First-principles data

Calculations on the 12 Ga atoms in amorphous In-Ga-Zn-O (In:Ga:Zn = 3:1:2) (defect-free, quenched sample 2) with LAK on r²SCAN geometries (remark: such values missed their lab check; a learned potential made the glass) yield a mean absolute ⁷¹Ga quadrupolar coupling constant C_Q over all sites of 17.6 MHz, an average absolute nuclear quadrupole coupling constant (C_Q) of ⁷¹Ga for the 6 sites with 4-fold oxygen coordination of 18.6 MHz and an average absolute nuclear quadrupole coupling constant (C_Q) of ⁷¹Ga for the 5 sites with 5-fold oxygen coordination of 16.1 MHz.
Calculations on a Nb substitutional on Si in β-trisilicon tetranitride (in the growth that favours it most, with chemical potentials relative to the elements of -1.63 eV for Nb and -1.6 eV for Si) with r²SCAN with HSE06 band edges (remark: not checked against measurements) yield an E_f(q = +1, E_F = E_VBM) of 0.09 eV, an E_f(q = 0, E_F = E_VBM) of 2.83 eV, an E_f(q = -1, E_F = E_VBM) of 6.88 eV, an E_f(q = -2, E_F = E_VBM) of 12.07 eV and a midgap formation energy of 2.83 eV.
With scalar-relativistic ωB97M-V, we obtain for the silicon–arsenic neutral-atom pair in isolation (lowest electronic state found, relative to the separate atoms) (remark: not checked against measurements) an interaction potential at an internuclear distance of 0.5 Å of 928.9 eV, an interaction potential at an internuclear distance of 0.6 Å of 531.1 eV, an interaction potential at an internuclear distance of 0.7 Å of 303.6 eV, an interaction potential at an internuclear distance of 0.8 Å of 181.8 eV, an interaction potential at an internuclear distance of 0.9 Å of 114.4 eV and an interaction potential at an internuclear distance of 1 Å of 74.64 eV.
With DFT (r2SCAN), we obtain for a C substitutional on O adjacent to a Ba substitutional on Hf in monoclinic hafnium(IV) oxide (P2_1/c) (charge +2, at a 3-fold site of O, C1 symmetry, local vibrational mode: the highest of 3, mainly a stretch of O-C) (remark: its lab check passed, but had no case like this; the structure may be metastable in r2SCAN) a harmonic vibrational frequency shift on substituting ¹³C for the defect's ¹²C of -31.4 cm^-1 and a harmonic isotopic shift on replacing ¹⁶O with ¹⁸O at a site 1.29 Å from the defect's C of -26.0 cm^-1.
With RPBE on rescaled r²SCAN geometries, we obtain for a free-standing 1.48 nm diameter [100] nanowire of tetragonal copper dialuminide (CuAl2) (I4/mcm) (72 atoms per repeat, as Al48Cu24) (remark: partly reconstructed from the ideal cut) a DOS at E_F of 0.278 states/(eV atom).
Calculations on an interstitial O2 molecule in amorphous In-Zn oxide (In:Zn = 1:2) (mean over sites beside voids) with HISS (remark: a learned potential made the glass; not checked against measurements, and a related check on crystals missed) yield a defect correlation energy U_eff of 0.47 eV.
Calculations on the reaction chain-C6* → CCCCC* + C* on Ir(111) (chain-C6: a chain of bare carbon atoms) with RPBE//rev-vdW-DF2 (remark: not checked against measurements) yield a Δ_rE for separately adsorbed species of 0.13 eV.
With r²SCAN+SOC, we obtain for hexagonal BeHfSi (P6_3/mmc) (r2SCAN structure) a v_F (Fermi-surface average) of 5.36 ×10⁵ m/s.